Computed values

Crystal  Space group  Theory  Mean density of states in a window of roughly ±0.2 eV centred on E_F [states/eV per atom]
Hf2Cr2C3  #12  mBEEF  0.580
InAu2  #194  LDA  0.236